First-principles data

- (101)-oriented alpha-cristobalite SiO2 with 4.9 Q3 Si-OH surface sites per nm², band of the Si-O stretch of O bonded to Ru and Si (one mode per cell) at the reacting site before the step O-Ru(C5H5)* + H2O + H2O → O-Ru(OH)* + CpH + H2O (earlier: RuCp2 binds at O-H and loses Cp as CpH), in-plane cell area of 1.6 nm²: rev-vdW-DF2 mean internuclear distance r of the bonds taking part in the stretch 1.605 Å
- otherwise H-terminated Si(001)-2×1, band of the antisymmetric Si-C stretch of C bonded to four Si (mixed with the rock of SiH3 bonded to C; the higher in wavenumber of 2 such; 2 modes per cell) at the reacting site after the step Si2H6(g) → SiH3* + SiH3* (at the two atoms of one dimer (bare Si and bare C)), in-plane cell area of 2.4 nm²: rev-vdW-DF2 (remark: the product may have lower forms) mean internuclear distance r of the bonds taking part in the stretch 1.981 Å
- a-InGaZnO4 surface at a coverage of 6.9 OH/nm², band of the Ga-O stretch of O bonded to Ga and Si (mixed with the antisymmetric Si-Cl stretch of Cl bonded to Si; the lower in wavenumber of 2 such; one mode per cell) at the reacting site after the step O-H* + O-Si(SiCl3)Cl2* → (O)2Si(SiCl3)Cl* + HCl (earlier: Si2Cl6 binds at O-H and loses Cl as HCl; SiCl3 = trichlorosilyl), in-plane cell area of 1.2 nm²: GGA-PBEsol (remark: one small patch, and a learned potential made the glass; another conformer than in r2SCAN+rVV10; the product may have lower forms) mean internuclear distance r of the bonds taking part in the stretch 1.830 Å
- β-Si3N4(0001) with surface densities of 6.0 nm⁻² for NH2 and 6.0 nm⁻² for NH, band of the symmetric N-H stretch of weakly hydrogen-bonded NH2 bonded to Si (5 modes per cell) at the reacting site after the step N-H* + MoF6 → N-MoF5* + HF, in-plane cell area of 1.5 nm²: GGA-PBEsol (remark: other bonds also changed, which the equation doesn't show; the product may have lower forms) mean internuclear distance r of the bonds taking part in the stretch 1.023 Å
- hydroxylated α-Al2O3(0001) (15.3 bridging OH/nm²), band of the C-O stretch of CO bonded to Ru (the higher in wavenumber of 2 such; one mode per cell) at the reacting site after the step Ru(dmbd)(CO)3 → Ru(dmbd)(CO)2* + CO (dmbd = 2,3-dimethylbutadiene), in-plane cell area of 1.4 nm²: GGA-PBEsol (remark: the product may have lower forms) mean internuclear distance r of the bonds taking part in the stretch 1.166 Å